Calculations on Zr8C3N5 [Cm] with WC (remark: doubtful: it includes the strain energy of another functional's geometry) yield a formation energy of -1.78 eV per atom.
With DFT-PBEsol, we obtain for ordered Sn0.75Si0.25O2 [R-3] (+2.4% biaxial strain in (0001), no Poisson relaxation) a hole mass (harmonic mean over directions) of 2.178 m_e, an energy relative to the unstrained cell of 19.12 meV/atom and a mean in-plane stress, positive in tension of 12.37 GPa.
With DFT-PBE, we obtain for 14H-SiC a calculated band gap of 1.82 eV. In experiments on SiC (4H, P63mc), the band gap is 3.26 eV (indirect).
Calculations on ZrPbO3 [P4mm] with DFT (LDA) (remark: doubtful: it includes the strain energy of another functional's geometry) yield a formation energy of -2.94 eV per atom.
With DFT-PBEsol, we obtain for Al2GaIn2P5 [R3m] a formation energy of -0.37 eV per atom.
Calculations on rutile HfO2 [P42/mnm] (+1.6% biaxial strain in the (001) plane) with CHGNet 0.3.0 (machine-learned potential) yield an energy relative to the unstrained cell of 6.456 meV/atom and a mean in-plane stress, positive in tension of 5.032 GPa.
Calculations on PbAl2SrO6 [P4/mmm] (under 6 GPa) with DFT-PBE yield a calculated band gap of 0.00 eV.
With DFT-PBE, we obtain for MoSnO4 [Cmmm] (+1.5% biaxial strain in (001), no Poisson relaxation) (remark: doubtful) an energy relative to the unstrained cell of 5.715 meV/atom.